Simulation summary

Crystal  Symmetry  System  Method  Remark  Result
RhCo4Ni  #156  -  MACE-MPA-0 (machine-learned potential)  -  lowest optical phonon at the zone centre (negative if imaginary) 72.19 cm⁻¹
In2AlAs3  #63  -  PBEsol  -  lowest optical phonon at the zone centre (negative if imaginary) 22.01 cm⁻¹; reflectance at 589 nm 58.16 %; refractive index at 589 nm 5.048; extinction coefficient at 589 nm 3.418; refractive index at 193 nm 0.991; extinction coefficient at 193 nm 2.287
CdSbAs  P3m1  -  LDA  -  lowest optical phonon at the zone centre (negative if imaginary) 94.64 cm⁻¹
Fe2Co3PdNi2  #65  -  PBEsol  -  lowest optical phonon at the zone centre (negative if imaginary) 137.7 cm⁻¹
KLuTe2  #194  -  PBEsol  -  lowest optical phonon at the zone centre (negative if imaginary) 25.71 cm⁻¹; mean electronic relative permittivity 7.032; long-wavelength refractive index (mean over directions) 2.652; birefringence (extraordinary less ordinary index) -0.464
ordered Mg2PBr0.5Cl0.5  #82  -  MACE-MPA-0 (machine-learned potential)  -  lowest optical phonon at the zone centre (negative if imaginary) 44.13 cm⁻¹
Lu3Si5N9O  #57  -  SevenNet-0 (machine-learned potential)  -  lowest optical phonon at the zone centre (negative if imaginary) -29.50 cm⁻¹
Ti3Au  #221  on the lattice of Ti3Cu  EAM (force field)  -  lowest optical phonon at the zone centre (negative if imaginary) 145.9 cm⁻¹
Al3NiS6  #148  -  PET-OMat-S (machine-learned potential)  -  lowest optical phonon at the zone centre (negative if imaginary) 155.3 cm⁻¹
PSeCl  P21/m  -  rev-vdW-DF2  -  lowest optical phonon at the zone centre (negative if imaginary) -65.53 cm⁻¹; onset of strong absorption (10 per μm) 1.842 eV; reflectance at 589 nm 38.60 %; refractive index at 589 nm 4.093; extinction coefficient at 589 nm 0.854; refractive index at 193 nm 1.026
ordered Cd0.25Mg0.75O  #166  -  SevenNet-l3i5 (machine-learned potential)  -  lowest optical phonon at the zone centre (negative if imaginary) 101.8 cm⁻¹
Ru3ZnSi2  #123  -  PET-OMat-S (machine-learned potential)  -  lowest optical phonon at the zone centre (negative if imaginary) 45.27 cm⁻¹
TaPt3  #225  -  PBEsol+SOC  -  lowest optical phonon at the zone centre (negative if imaginary) 91.09 cm⁻¹
NbRu4Al3  #123  -  HSE06  -  lowest optical phonon at the zone centre (negative if imaginary) 154.9 cm⁻¹
CsMg4N2As  #123  -  PET-MAD-S 1.6 (machine-learned potential)  -  lowest optical phonon at the zone centre (negative if imaginary) 23.07 cm⁻¹
ordered Cd0.5Zn0.5Te  #160  -3% biaxial strain in the (0001) plane  PET-OMat-S (machine-learned potential)  -  lowest optical phonon at the zone centre (negative if imaginary) 35.56 cm⁻¹
TaPt6Ga  P4/mmm  -  PBEsol  -  lowest optical phonon at the zone centre (negative if imaginary) 78.73 cm⁻¹
PbOsF6  #148  -  SevenNet-l3i5 (machine-learned potential)  -  lowest optical phonon at the zone centre (negative if imaginary) -49.51 cm⁻¹
Sc2Co3Fe  #194  -  r²SCAN  doubtful  lowest optical phonon at the zone centre (negative if imaginary) 72.80 cm⁻¹
C24H12B2N4S4  #2  at 1.5 GPa  rVV10  -  lowest optical phonon at the zone centre (negative if imaginary) 41.24 cm⁻¹
LuSc3O6  #148  -  MACE-MPA-0 (machine-learned potential)  -  lowest optical phonon at the zone centre (negative if imaginary) 112.6 cm⁻¹
Ni6In2BiSb  #187  -  MACE-MPA-0 (machine-learned potential)  -  lowest optical phonon at the zone centre (negative if imaginary) 45.09 cm⁻¹
Ag2HgGeS4  #121  -  PBEsol  -  lowest optical phonon at the zone centre (negative if imaginary) 25.07 cm⁻¹
BaPd2AsSb  I4/mmm  -  PET-OMAD-S (machine-learned potential)  -  lowest optical phonon at the zone centre (negative if imaginary) 56.25 cm⁻¹